Q: What does B2GP-PLYP-D3(BJ)//ωB97X-D3(BJ) give for the gas-phase dissociative electron attachment e⁻ + LaEt2(NH2) → LaEt(NH2) + C2H5⁻ (remark: not checked against measurements)?
A: The thermodynamic threshold (T = 0 K) is 2.90 eV.

Q: What does r2SCAN meta-GGA give for Si<sub>Hf</sub> in Hf1 O4 Zr1 (Pc, monoclinic) (total magnetic moment 0 μB for q = 0 and 1 μB for q = -1, metastable configuration at q = -1) (remark: it has rearranged away from the named sites; the host also self-traps holes; such energies were too low in their lab check)?
A: The vertical emission energy for radiative hole capture at charge state -1 is 3.43 eV.

Task: estimate the HSE06 on r2SCAN geometries result for a Zn atom (bonded to 3 O and 1 H; to 4 O without the defect; 1.73 Å from the defect) at an O vacancy holding one H (charge +1; as H on metal; the missing O was bonded to 2 In and 2 Zn; nearest metals Zn at 1.9 Å, Zn at 2.0 Å, In at 2.2 Å, In at 2.4 Å and Ga at 3.3 Å) in amorphous 5:1:3 indium-gallium-zinc oxide (remark: such values missed their lab check; a learned potential made the glass).
Answer: ⁶⁷Zn quadrupolar coupling constant C_Q 19.7 MHz

Task: estimate the rev-vdW-DF2 result for the band of the Al-C stretch of CH3 bonded to Al (mixed with the skeletal bend at Al bonded to two C and two O; rock of CH3 bonded to Al; one mode per cell) at the reacting site after the step O-H* + AlMe3 → O-AlMe2* + CH4 on (-111) facet of monoclinic HfO<sub>2</sub> hydroxylated to 2.3 terminal and 2.3 bridging OH sites per nm² (simulation cell of 1.3 nm²) (remark: not checked against measurements; the product may have lower forms).
Answer: infrared band strength per cell for out-of-plane polarisation 0.2 km/mol

Task: estimate the PBEsol on HSE06 geometries result for Cu on La's site in hexagonal La2O3 (P-3m1) (charge +1, spin 1/2, about C1 symmetry, nucleus: La with 7 O at 2.29 to 2.70 Å, 2.68 Å from the atom with the most spin) (remark: a lower, rearranged state exists; the isotropic part lacks core polarization).
Answer: isotropic hyperfine constant a<sub>iso</sub> of ¹³⁹La -27.1 MHz and anisotropic ¹³⁹La hyperfine coupling constant b (A∥ = a + 2b) 23.7 MHz

Task: estimate the DFT (PBEsol) result for Ga_W at the 71° mixed 1/2⟨111⟩ dislocation in W (Im-3m, cubic) (1/2⟨111⟩(110) slip system, dislocation line along ⟨111⟩, one defect every 8.2 Å along the dislocation).
Answer: bulk value of the shortest Ga bond length 2.75 Å and Lowdin charge of Ga, bulk -0.79 e

Task: estimate the HISS result for N on O's site in cubic Sc2O3 (Ia-3) (net spin 1 μB at charge 0 and 0 μB at charge -1) (remark: this method missed its lab check).
Answer: E(-/0) - E<sub>VBM</sub> 2.93 eV and E<sub>CBM</sub> - E(-/0) 3.72 eV

Task: estimate the DD-PBE0 on HSE06 geometries result for Cr on Sn's site in rutile SnO2 (P42/mnm) (charge +1, spin 1/2, about D2h symmetry, nucleus: O with 1 Cr at 1.89 Å and 2 Sn at 2.15 Å, 1.89 Å from the atom with the most spin, mean of 2 alike) (remark: the ground state is unsure).
Answer: ¹⁷O A<sub>iso</sub> 3.21 MHz, ¹⁷O anisotropic HFCC A<sub>aniso</sub> (A∥ = A<sub>iso</sub> + 2A_aniso) 3.90 MHz, ¹⁷O quadrupole coupling constant 4.77 MHz and net unpaired spin inside the atomic Voronoi polyhedron -0.052 electrons